First-principles data

Crystal, Case, Method, Remark, Result
diffusion of F along the Σ3 (112) symmetric tilt grain boundary with a [1-10] tilt axis in bcc Mo, -, DFT-PBEsol, the same calculation in r2SCAN missed its lab check, ΔE for moving the solute from its most stable bulk Mo site to the segregation site (negative = downhill) -0.82 eV
amorphous Ga-Zn oxide (Ga:Zn = 2:1), "O atom (bonded to 3 Ga at 1.87 to 1.92 Å) (the lower in coupling of 2 such), defect-free, quenched sample 7", HSE06 on r²SCAN geometries, such values missed their lab check; a learned potential made the glass, ¹⁷O quadrupolar coupling constant C_Q 5.71 MHz
fluorinated (-111) facet of m-ZrO2 carrying 18.0 F per square nanometre, "ligand transfer F* + AlCl2(CH3) → Cl* + AlFCl(CH3), which hands Cl to a top Zr atom (originally bonded to 5 F and 3 O), 1.33 nm² supercell", transition-state theory on ωB97M-V//r²SCAN+rVV10, "r2SCAN+rVV10 missed its lab check on barriers; a higher saddle may lie on the way; the barrier may be largely the molecule's release from another site; the products lie above the transition state; the starting site has a lower form; the surface is metastable, as it has a lower form", log10 of the kinetic constant in s⁻¹ for the adsorbed molecule passing over the barrier at 150 °C 6.0; log10 of the kinetic constant in s⁻¹ for the adsorbed molecule passing over the barrier at 250 °C 7.2; log10 of the kinetic constant in s⁻¹ for the adsorbed molecule passing over the barrier at 350 °C 8.0
Pmn21-HfO2 (polar orthorhombic) as a freestanding (100) slab 8 cation layers thick, "indexing cell 3.4 Å × 5.1 Å × 3.8 Å, H2O uptake of 3 per 39 Å² per side", r²SCAN+rVV10, the same calculation in HSE06 missed its lab check; sensitive to the arrangement of H; the k-mesh can miss a band edge, ionization energy from the bulk VBM averaged over both surfaces 5.98 eV
amorphous In-Ga-O with In:Ga = 2:1, "O atom (bonded to 2 In and 1 Ga; 2.70 Å from the defect) at an O vacancy (charge 0; the missing O was bonded to 3 In; nearest metals In at 1.7 Å, In at 2.0 Å, In at 2.2 Å, In at 3.2 Å and In at 3.3 Å)", DFT-r2SCAN, such values missed their lab check; a learned potential made the glass, ¹⁷O quadrupolar coupling constant C_Q 5.55 MHz; quadrupolar asymmetry parameter η_Q 0.21
amorphous InGaZnO_x (In/Ga/Zn molar ratio 4/1/1), "O atom (bonded to 2 In and 1 Ga; 2.87 Å from the defect) at an O vacancy holding two H (charge 0; as two H on metals; the missing O was bonded to 4 In; nearest metals In at 2.1 Å, In at 2.2 Å, In at 2.3 Å, In at 2.4 Å and Ga at 3.2 Å)", DFT-r2SCAN, such values missed their lab check; a learned potential made the glass, ¹⁷O quadrupolar coupling constant C_Q 5.83 MHz; quadrupolar asymmetry parameter η_Q 0.24
amorphous In-Ga-Zn oxide (In:Ga:Zn = 3:2:1), "O atom (bonded to 3 In and 1 Zn at 1.95 to 2.54 Å), defect-free, quenched sample 3", DFT-r2SCAN, such values missed their lab check; a learned potential made the glass, ¹⁷O quadrupolar coupling constant C_Q 1.69 MHz; quadrupolar asymmetry parameter η_Q 0.70
Si–Ge bond cleavage in Si(GeH3)2(OH)-GeH3 (SiGe cluster model) by HF2⁻ and NH4⁺ in aqueous solution, "3 extra explicit H2O, [preassociated etchant] = 1 M, associative mechanism", PBE0-D3(BJ)/SMD//B3LYP-D4, this method missed its lab check; the change with temperature is unreliable; ωB97M-V's barriers for Ge and SiGe are far above those from measured etch rates, log10 of the Eyring rate constant per bond (s⁻¹) at 80 °C and 1 M preassociated etchant 1.5